Q: What does r2SCAN with half a core hole give for an O atom (neighbours Ga at 1.81 Å (which has 4 O), Zn at 1.96 Å (4 O), In at 2.00 Å (4 O); 2.56 Å from the defect) at an O vacancy (charge +2; the missing O was bonded to 2 In and 1 Zn; nearest metals In at 2.0 Å, In at 2.1 Å, Zn at 2.8 Å, Zn at 3.5 Å and Ga at 3.6 Å) in amorphous InGaZnO4 (1 eV broadening, energy scale calibrated to ZnO's measured peak) (remark: such values missed their lab check; a learned potential made the glass; includes a lasting rearrangement of the glass)?
A: The onset of the O K-edge absorption (where the cross-section reaches 0.25 Mb) is 531.01 eV, the centroid of the O K-edge absorption (over 528 to 548 eV) is 539.00 eV, the peak energy of the O K-edge absorption (1st of 4 peaks) is 531.9 eV, the peak energy of the O K-edge absorption (2nd of 4 peaks) is 536.8 eV, the peak energy of the O K-edge absorption (3rd of 4 peaks) is 539.4 eV and the peak energy of the O K-edge absorption (4th of 4 peaks) is 544.6 eV.